DFT results

SCAN+rVV10 run on Y2CoZn (space group Fm-3m) finished: density of states within about 0.2 eV of the Fermi level = 0.693 states/eV per atom, mean Fermi velocity = 4.437 10⁵ m/s
DFT-r2SCAN run on V4FeGe3 (space group C2/c), substitutional osmium impurity at the iron site, site fraction 1/4 (remark: doubtful) finished: density of states within about 0.4 eV of the Fermi level = 0.719 states/eV per atom, largest spin moment on one atom = 2.657 μB
EAM (force field) run on MoPt3(100) slab (space group I4/mmm), thickness t = 7.7 Å finished: surface energy = 2.18 J/m2
DFT-HSE06 run on YZrZn4 (space group F-43m), neutral Zn vacancy, 24-atom cell, from the pure elements (remark: doubtful: it includes the strain energy of another functional's geometry) finished: formation energy = 1.57 eV
DFT-PBEsol run on Zr6FeSn2 (space group P-62m) finished: calculated band gap = 0.00 eV
DFT-PBEsol run on Sr2Ti2AsSbOF2 (space group I4mm) finished: elastic constant C33 = 85.50 GPa, elastic constant C44 = 47.47 GPa, Poisson's ratio (Hill average) = 0.278, longitudinal speed of sound in a polycrystal = 4.998 km/s, transverse speed of sound in a polycrystal = 2.773 km/s, elastic Debye temperature = 350.0 K
DFT-HSE06 run on CsCd4P3 (space group P4/mmm), substitutional tin impurity at the phosphorus site (4-fold site), site fraction 1/12 finished: calculated gap between filled and empty levels = 0.000 eV, largest spin moment on one atom = 0.224 μB
DFT-r2SCAN run on Ca4SmB3O10 (space group Cm), substitutional strontium impurity at the calcium site (site 1 of 2), site fraction 1/8 finished: net spin moment of the cell = 10 μB
DFT-PBEsol run on ordered Zr0.25Ti0.75Fe (space group P4/mmm) finished: lattice constant a = 4.197 Å, lattice constant c = 5.959 Å
DFT-r2SCAN run on Nb13Rh3 (space group Amm2), substitutional gold impurity at the rhodium site (next to 12 Nb and 2 Rh), site fraction 1/6 finished: substitution energy = 0.72 eV
DFT-r2SCAN run on Li2HgHF6(100) slab (space group C2/m), thickness t = 8.4 Å finished: work function = 7.92 eV
DFT-HSE06 run on Bi2Ti2O7(110) slab (space group C2/m), thickness t = 11.2 Å finished: mean distance to the nearest neighbour = 1.865 Å, distance between the film's outermost nuclei = 9.944 Å, shortest distance between two atoms = 1.728 Å